When delafossite LaCuO₂ (R3̄m) is calculated with PBEsol, the me* is 0.74 m0.

When zinc-blende aluminium antimonide (+3.6% shear deformation between [001] and [110]) is calculated with PBEsol (remark: doubtful), the me* is 0.16 m0. In the lab, unstrained AlSb (F-43m) shows an electron mass of 0.3 m_e (optical).

We ran r²SCAN on GaInN2 (I-42d) (on the lattice of ScInN2) and found that its me* is 0.04 m0.

We ran PBE+D4 on BeTe (F-43m) and found that its me* is 0.35 m0.

We ran LDA on InGaAlN₃ (P3m1) and found that its me* is 0.14 m0.

We ran PBE on cubic cesium tribromogermanate and found that its me* is 0.14 m0.

When K3Sb (P63/mmc) is calculated with r²SCAN, the me* is 0.17 m0.

When cubic tripotassium bismuthide (Fm3̄m) (pressurized to 1 GPa) is calculated with r²SCAN, the me* is 0.12 m0.

We ran optB88-vdW on ScInN2 (P-4m2) and found that its me* is 0.27 m0.

When rock-salt silver monobromide is calculated with AM05, the me* is 0.19 m0. Experimentally, it has an electron mass of 0.288 m_e (rocksalt, polaron mass, cyclotron resonance).

We ran mBJ on cubic indium monophosphide (F4̄3m) (-1.2% [111] uniaxial strain) and found that its me* is 0.12 m0. Experiment gives unstrained InP (zincblende, F-43m) an electron mass of 0.08 m_e (298 K).

We ran PBEsol on alpha-GeTe (R3m) (-0.8% biaxial strain in the (0001) plane) and found that its me* is 0.09 m0.

When hexagonal trisodium antimonide (-1% biaxial strain parallel to (0001)) is calculated with r²SCAN, the me* is 0.12 m0.

When 3C-SiC (F-43m) is calculated with PBEsol+D3(BJ), the me* is 0.28 m0. Measurements on it find an electron mass of 0.31 m_e (zincblende).

When rutile magnesium difluoride (pressurized to 4 GPa) is calculated with PBEsol, the me* is 0.53 m0.

When zinc-blende aluminium arsenide (F4̄3m) (-1.6% biaxial strain parallel to (110)) is calculated with r²SCAN (remark: doubtful: the result may have an error that comes from the set-up or the analysis), the me* is 0.32 m0. In experiments on unstrained AlAs (F-43m), the electron mass is 0.71 m_e (density-of-states, X minimum).

We ran GLLB-SC on calcium carbodiimide (R3̄m) and found that its me* is 0.61 m0.

When rock-salt NaCl (Fm3̄m) (pressurized to 4 GPa) is calculated with PBE+D3(BJ), the me* is 0.38 m0.

We ran PBEsol on zircon-type lutetium(III) phosphate and found that its me* is 0.46 m0.

When cubic boron nitride (-0.5% biaxial strain parallel to (111)) is calculated with PBEsol, the me* is 0.38 m0.

We ran PW91 on CaAl2S4 (I-4) (remark: doubtful) and found that its me* is 0.75 m0.

When ceria (CeO2) (Fm-3m) (at 5 GPa) is calculated with r²SCAN (remark: doubtful), the me* is 3.29 m0.

We ran PBE on GaB₃P₄ (P4̄3m) and found that its me* is 0.24 m0.

We ran LDA on β-cristobalite SiO2 (I-42d) (+1% biaxial strain in the (001) plane) and found that its me* is 0.56 m0. Measurements on SiO2 (amorphous) find an electron mass of 0.5 m_e (film, tunnelling effective mass, thermally grown thin oxide, Fowler-Nordheim tunnelling).

When KYSe2 (R-3m) (on the lattice of KYS2) is calculated with WC, the me* is 0.42 m0.

We ran r²SCAN on BeZnS₂ (P3m1) ([0001] axis strained by +3%, remaining dimensions unchanged) (remark: doubtful) and found that its me* is 0.51 m0.

When zinc-blende ZnS ((001) in-plane biaxial strain of +2.4%, no out-of-plane cell relaxation) is calculated with PBE, the me* is 0.17 m0. Experimentally, unstrained ZnS (zincblende, F-43m) has an electron mass of 0.34 m_e (average mass at zone centre).

We ran LDA on ZrCoP (F4̄3m) and found that its me* is 2.50 m0.

When GaAlSb₂ (P4̄m2) is calculated with BLYP (remark: doubtful), the me* is 0.04 m0.

When NaNCO (R3m) is calculated with PBE, the me* is 0.66 m0.

When zinc-blende ZnO (+1.2% [110] uniaxial strain) is calculated with PBE+D3(BJ), the me* is 0.12 m0. In the lab, unstrained ZnO (wurtzite, P63mc) shows an electron mass of 0.24 m_e.

We ran r²SCAN on GeSi₃ (P3m1) ((0001) in-plane biaxial strain of +1.6%, no out-of-plane cell relaxation) and found that its me* is 0.28 m0.